Calculations on LiAgO (I4/mmm) with PBEsol (remark: doubtful: it includes the strain energy of another functional's geometry) yield an energy of formation of -1.05 eV per atom.

With PBE, we obtain for YLuN2 (P4/mmm) (remark: doubtful: it includes the strain energy of another functional's geometry) an energy of formation of -1.78 eV per atom.

Calculations on Ta₃AlCN₃ (Pmm2) with MACE-MPA-0 (machine-learned potential) yield an energy of formation of -0.81 eV per atom.

With MS2, we obtain for Ti₃Ta₃Al₂C₄ (P3m1) (remark: doubtful: it includes the strain energy of another functional's geometry) an energy of formation of -0.73 eV per atom.

Calculations on Li₃GaAl₂O₆ (C2/m) with PBE yield an energy of formation of -2.50 eV per atom.

With PBEsol, we obtain for La2LuScO6 (Pm) an energy of formation of -3.52 eV per atom.

With PET-MAD-S 1.6 (machine-learned potential), we obtain for Ta₂AsP (P-6m2) an energy of formation of -0.82 eV per atom.

With r2SCAN, we obtain for Si₇C₃Ge₄ (Imm2) (remark: doubtful: it includes the strain energy of another functional's geometry) an energy of formation of 0.27 eV per atom.

Calculations on Sc3Al2N5 (Immm) with LDA (remark: doubtful: it includes the strain energy of another functional's geometry) yield an energy of formation of -1.96 eV per atom.

With PET-OMat-S (machine-learned potential), we obtain for CeFe₂Si₂ (I4/mmm) an energy of formation of -0.66 eV per atom.

Calculations on Bi₄Sb₂Te₉ (Cm) with PET-MAD-S 1.6+D3(BJ) (machine-learned potential) yield an energy of formation of -0.24 eV per atom.

Calculations on In₅As₄Sb (I-4m2) with PBE+D3 (remark: doubtful: it includes the strain energy of another functional's geometry) yield an energy of formation of -0.22 eV per atom.

Calculations on Sc₂Ge₂Se₅ (P-3m1) with LDA (remark: doubtful: it includes the strain energy of another functional's geometry) yield an energy of formation of -1.00 eV per atom.

Calculations on HfSSe (P2₁/m) with r2SCAN (remark: doubtful: it includes the strain energy of another functional's geometry) yield an energy of formation of -1.68 eV per atom.

Calculations on CsCl-type LaHg (Pm-3m) with PET-OMAD-S (machine-learned potential) yield an energy of formation of -0.66 eV per atom.

Calculations on HfNCl (Pmmn) with PBE (remark: doubtful: it includes the strain energy of another functional's geometry) yield an energy of formation of -1.87 eV per atom.

With WC, we obtain for ZrTiO₄ (zirconium titanate) (P2/c) (remark: doubtful: it includes the strain energy of another functional's geometry) an energy of formation of -3.36 eV per atom. Experimentally, ZrTiO4 (Pbcn) has a formation enthalpy of -2024.1 kJ/mol (298 K).

With PBEsol, we obtain for Zn6P3IBr2 (P31m) an energy of formation of -0.37 eV per atom.

Calculations on Cd₂HgZn₂S₅ (R3m) with LDA (remark: doubtful: it includes the strain energy of another functional's geometry) yield an energy of formation of -0.65 eV per atom.

With PET-OMat-S (machine-learned potential), we obtain for CuSn₄ (Ccce) an energy of formation of 0.01 eV per atom.

Calculations on LaNd₃Zr₄O₁₄ (R-3m) with PBEsol yield an energy of formation of -3.56 eV per atom.

With r2SCAN, we obtain for BeZn₂S₂Te (Imm2) an energy of formation of -0.79 eV per atom.

With PET-OMAD-S (machine-learned potential), we obtain for NbW₂ (I4/mmm) an energy of formation of -0.04 eV per atom.

Calculations on B19 MoIr (Pmma) with r2SCAN (remark: doubtful: it includes the strain energy of another functional's geometry) yield an energy of formation of -0.34 eV per atom.

Calculations on ScAlIn₂O₆ (R3) with SevenNet-l3i5+D3(BJ) (machine-learned potential) yield an energy of formation of -2.45 eV per atom.

Calculations on ZnCdSnO₄ (Pmc2₁) with r2SCAN yield an energy of formation of -1.58 eV per atom.

With PBEsol, we obtain for ScAlN₂ (Cm) an energy of formation of -1.62 eV per atom.

Calculations on a sheet of Nb₂MoWSe₈ with r2SCAN yield an energy of formation of -0.80 eV per atom.

Calculations on Si₆SnGe₅ (P31m) with SevenNet-l3i5 (machine-learned potential) yield an energy of formation of 0.09 eV per atom.

With PBEsol, we obtain for RuCoGeSi (P2₁) an energy of formation of -0.45 eV per atom.

With PBE, we obtain for thortveitite-type Cd2As2O7 (C2/m) an energy of formation of -1.18 eV per atom.

With PBEsol, we obtain for ilmenite-type magnesium metasilicate an energy of formation of -2.87 eV per atom. In experiments on it, the formation enthalpy is -1486.6 kJ/mol (ilmenite, 298.15 K).